Calculated properties

| Crystal | Space group | Case | Theory | Remark | Result |
|---|---|---|---|---|---|
| low-cristobalite SiO₂(101) (single-silanol coverage: 4.9 nm⁻²) | - | band of the scissor of CH2 bonded to two C (mixed with the bend of CH bonded to two C and Ir; C-C stretch of CH bonded to two C and Ir; 3 modes per cell) at the reacting site after the step O-H* + Ir(MeCp)(chd) → O-Ir(chd)* + MeCpH (chd = 1,3-cyclohexadiene), 1.6 nm² cell | rev-vdW-DF2 | such values missed their lab check in r2SCAN+rVV10; the product may have lower forms | harmonic vibrational frequency (intensity-weighted average) 1424 cm-1 |
| Ru(0001) surface with a (2×2) overlayer of O in hcp hollows at 0.25 ML coverage | - | band of the scissor of CH2 bonded to C and two Ru (mixed with the antisymmetric deformation of CH3 bonded to C; one mode per cell) at the reacting site after the step ZnEt2 → ZnEt* + Et*, 1.0 nm² cell | r2SCAN+rVV10 | such values missed their lab check in r2SCAN+rVV10; the product may have lower forms | harmonic vibrational frequency 1413 cm-1 |
| bare Rh(111) | - | band of the antisymmetric N-H stretch of NH2 bonded to two Rh (2 modes per cell) at the reacting site after the step N2H4 → NH2* + NH2* (N2H4 dissociates at its N-N bond), 1.0 nm² cell | DFT-PBEsol | such values missed their lab check in r2SCAN+rVV10; the product may have lower forms | harmonic vibrational frequency (intensity-weighted average) 3413 cm-1 |
| otherwise H-covered Si(001)-2×1 | - | band of the Ge-C stretch of CH3 bonded to Ge (one mode per cell) at the reacting site after the step SiH3CH3(g) → SiH3* + CH3* (at the two atoms of one dimer (bare Ge and bare Ge)), 2.4 nm² cell | DFT-PBEsol | the product may have lower forms | harmonic vibrational frequency 562 cm-1 |
| A-type La₂O₃ | - | Si_La center, charge -1, Cs symmetry, local vibrational mode: the highest of 2, mainly a stretch of O-Si | DFT-r2SCAN | its lab check passed, but had no case like this; the structure may be metastable in r2SCAN | harmonic frequency 672 cm-1; harmonic vibrational frequency with silicon-30 substituted for the defect's silicon-28 atom 666 cm-1; harmonic wavenumber after ¹⁶O → ¹⁸O isotopic substitution of one oxygen atom 1.73 Å from the defect's silicon 650 cm-1 |
| hydroxylated α-Al2O3(0001), with 15.3 bridging OH per nm² | - | band of the bend of OH bonded to two Al (mixed with the antisymmetric Mo-F stretch of F bonded to Mo; the 7th highest in wavenumber of 7 such; one mode per cell) at the reacting site before the step O-H* + (O)2MoF4* → (O)3MoF3* + HF (earlier: MoF6 binds at O-H and loses F as HF, then the grafted group loses F as HF to another O-H), 1.4 nm² cell | DFT-PBEsol | such values missed their lab check in r2SCAN+rVV10; less sure, as it couples to atoms that were held | harmonic vibrational frequency 592 cm-1 |
| α-GaN | - | B_Ga–Nᵢ center, charge +3, Cs symmetry, local vibrational mode: the highest of 13, shared by the defect's N and B | HSE06 at r2SCAN's lattice | - | harmonic frequency 1371 cm-1 |
| bare Mo(110) | - | band of the C-H stretch of CH2 bonded to two Mo and N (the lower in wavenumber of 2 such; one mode per cell) at the reacting site after the step NMe2* → MeN=CH2* + H* (earlier: NMe2 is adsorbed alone), 1.1 nm² cell | rev-vdW-DF2 | such values missed their lab check in r2SCAN+rVV10; the product may have lower forms | harmonic vibrational frequency 2302 cm-1 |
| bare Co(0001) | - | band of the bend of CH bonded to two C and Co (mixed with the bend of CH bonded to two C; the highest in wavenumber of 3 such; 2 modes per cell) at the reacting site after the step aniline → NHPh* + H* (aniline dissociates at a bond to H), 0.8 nm² cell | DFT-PBEsol | such values missed their lab check in r2SCAN+rVV10; the product may have lower forms | harmonic vibrational frequency (intensity-weighted average) 1336 cm-1 |
| clean Si₀.₂₅Ge₀.₇₅(001)(2×1) | - | band of the Si-H stretch of SiH2 bonded to C and Si (2 modes per cell) at the reacting site after the step SiH3CH3(g) → SiH2CH3* + H* (at the two atoms of one dimer (bare Si and bare Si)), 2.5 nm² cell | DFT-PBEsol | the product may have lower forms | harmonic vibrational frequency (intensity-weighted average) 2118 cm-1 |
| Ge(100)-(2×1), with one H on each dimer atom | - | band of the umbrella of CH3 bonded to N (one mode per cell) at the reacting site after the step Ge-H* + Hf(NEtMe)4 → Ge-NEtMe* + HfH(NEtMe)3, 1.3 nm² cell | r2SCAN+rVV10 | the product may have lower forms | harmonic vibrational frequency 1432 cm-1 |
| 4H-SiC | No. 186 | Mg_Si center, 4H polytype, charge +1, C3v symmetry, local vibrational mode: the 2nd highest of 3, mostly of atoms other than the defect's Mg, degenerate, in a phonon gap | PBEsol at r2SCAN's lattice | its lab check passed, but had no case like this | harmonic frequency 638 cm-1 |